CsK2Br3(010) (Immm), d_slab = 3.4 Å / r²SCAN+D4 / E_surf: 0.14 J/m2
LaYInGa (P4mm), (110) surface, 10.4 Å film / r²SCAN+SOC / E_surf: 0.94 J/m2
NbCo(001) (Pnma), d_slab = 10.0 Å / HSE06 (remark: doubtful: it includes the strain energy of another functional's geometry) / E_surf: 2.56 J/m2
AgHg2AlS4(100) (I-42m), d_slab = 8.6 Å / HISS (remark: doubtful: it includes the strain energy of another functional's geometry) / E_surf: 0.40 J/m2
Pt3Pd2(110) (I4/mmm), d_slab = 5.8 Å / rev-vdW-DF2 (remark: doubtful: it includes the strain energy of another functional's geometry) / E_surf: 2.14 J/m2
TaW4 (I4/m), (100) surface, 17.8 Å film / LDA (remark: doubtful: it includes the strain energy of another functional's geometry) / E_surf: 4.00 J/m2
Mg2PdAu8(110) (C2/m), d_slab = 3.9 Å / PBEsol / E_surf: 1.33 J/m2
SrHfPt(100) (P4/nmm), d_slab = 7.0 Å / r2SCAN / E_surf: 1.20 J/m2